Calculated properties

At the r²SCAN level, an In atom (bonded to 5 O; 3.84 Å from the defect) at an O vacancy holding two H (charge 0; as two H on metals; the missing O was bonded to 2 In, 1 Ga and 1 Zn; nearest metals Ga at 1.7 Å, Zn at 2.1 Å, In at 2.5 Å, In at 2.8 Å and Ga at 2.9 Å) in low-density a-InGaZnO4 (ρ = 5.53 g/cm³) (remark: not checked against measurements; a learned potential made the glass; with the core hole its sign may differ) shows an initial-state In 1s core-level binding energy shift relative to the In average in the defect-free film of -0.09 eV and an In 1s binding energy shift in the initial-state approximation, relative to the same atom without the defect of -0.14 eV.